DFT results

the study of a defect in HSE06 (with r²SCAN+rVV10's lattice and size correction) predicts that a Zn_i center in V2O5 in Pnma, orthorhombic has a deepest defect energy level above the VBM or below the CBM, whichever is closer (DFT-HSE06) of 1.23 eV.

a hydrogen-like model (on r²SCAN's band mass) gives Al on Zn's site in Zn2GeSiN4 in P21 (remark: a hydrogen-like estimate) a deepest defect energy level above the VBM or below the CBM, whichever is closer (DFT-HSE06) of 0.04 eV and an EC − ED for Al (HSE06) of 0.04 eV.

the study of a defect in HSE06 (with r²SCAN's lattice and size correction) gives a P_Mg center in ZnMg3O4 in Pm-3m, cubic a deepest defect energy level above the VBM or below the CBM, whichever is closer (DFT-HSE06) of 1.66 eV.

the study of a defect in HSE06 (with r²SCAN+rVV10's lattice and size correction) gives interstitial H in BiAuO3 in Pnma a deepest defect energy level above the VBM or below the CBM, whichever is closer (DFT-HSE06) of 0.40 eV, an EC − ED of interstitial hydrogen (HSE06) of 0.40 eV and a HSE06 defect formation energy of interstitial hydrogen in the +1 charge state (Fermi level at the VBM, H2 gas reservoir) of -1.44 eV.

the study of a defect in HSE06 (with r²SCAN's lattice and size correction) predicts that a Sb_Ga center in BiGa8As7 in F-43m, cubic has a deepest defect energy level above the VBM or below the CBM, whichever is closer (DFT-HSE06) of 0.03 eV.

the study of a defect in HSE06 (with r²SCAN's lattice and size correction) predicts that a Sb_Mg center in trirutile Ta2MgO6 has a deepest defect energy level above the VBM or below the CBM, whichever is closer (DFT-HSE06) of 1.37 eV.

the study of a defect in HSE06 (with r²SCAN's lattice and size correction) gives a Ta_Si center in 2H-SiC in P63mc, hexagonal a deepest defect energy level above the VBM or below the CBM, whichever is closer (DFT-HSE06) of 0.76 eV and an EC − ED for Ta (HSE06) of 0.76 eV.

the study of a defect in HSE06 (with r²SCAN's lattice and size correction) predicts that a Sb_Mg center in pseudobrookite-type Ti2MgO5 has a deepest defect energy level above the VBM or below the CBM, whichever is closer (DFT-HSE06) of 1.03 eV.

a hydrogen-like model (on r²SCAN+rVV10's band mass) gives a F_O center in GaZn2O2N in Cmc21, orthorhombic (remark: a hydrogen-like estimate) a deepest defect energy level above the VBM or below the CBM, whichever is closer (DFT-HSE06) of 0.03 eV and a HSE06 donor transition level of the dopant below the conduction-band minimum of 0.03 eV.

the study of a defect in HSE06 (with r²SCAN's lattice and size correction) gives an Ag_Ge center in Cu2GeS3 in Imm2, orthorhombic a deepest defect energy level above the VBM or below the CBM, whichever is closer (DFT-HSE06) of 0.33 eV.

the study of a defect in HSE06 (with r²SCAN's lattice and size correction) gives a H_i center in WO3 in P21/c, monoclinic a deepest defect energy level above the VBM or below the CBM, whichever is closer (DFT-HSE06) of 0.26 eV, an EC − ED of interstitial hydrogen (HSE06) of 0.26 eV and a HSE06 defect formation energy of interstitial hydrogen in the +1 charge state (Fermi level at the VBM, H2 gas reservoir) of -2.60 eV.

a hydrogen-like model (on r²SCAN's band mass) predicts that a Ga_Be center in BeSiAsP in Cc, monoclinic (remark: a hydrogen-like estimate) has a deepest defect energy level above the VBM or below the CBM, whichever is closer (DFT-HSE06) of 0.04 eV and an EC − ED for Ga (HSE06) of 0.04 eV.

a hydrogen-like model (on r²SCAN+rVV10's band mass) gives a Br_S center in BaS in Pm-3m, cubic (remark: a hydrogen-like estimate) a deepest defect energy level above the VBM or below the CBM, whichever is closer (DFT-HSE06) of 0.01 eV and an EC − ED for Br (HSE06) of 0.01 eV.

a hydrogen-like model (on r²SCAN+rVV10's band mass) predicts that a Ge_Al center in AlCdSbS in R3m, rhombohedral (remark: a hydrogen-like estimate) has a deepest defect energy level above the VBM or below the CBM, whichever is closer (DFT-HSE06) of 0.02 eV and an EC − ED for Ge (HSE06) of 0.02 eV.